Simulation summary

| Compound | Case | Theory | Remark | Result |
|---|---|---|---|---|
| the reaction Rh(C2H4)2(acac)* → Rh(CH3C(O)CHC(CH2)O)(C2H4)2* + H* on Rh(111) precovered with 15.9 Zn per nm² | 1.57 nm² cell, acac: acetylacetonate | optB88-vdW//rev-vdW-DF2 | the same calculation in rev-vdW-DF2 missed its lab check on clean surfaces' barriers | barrier height from the adsorbed reactant to the transition state 1.52 eV; energy of the activated complex relative to the reactant in the gas phase 0.50 eV |
| carbon-depositing step CHCCCC* → CHCCC* + C* on mixed aluminum/ruthenium-terminated RuAl(110) | - | r2SCAN+rVV10//rev-vdW-DF2 | the same calculation in rev-vdW-DF2 missed its lab check; the slab's lower magnetic state isn't used | barrier height from the adsorbed reactant to the transition state 1.04 eV |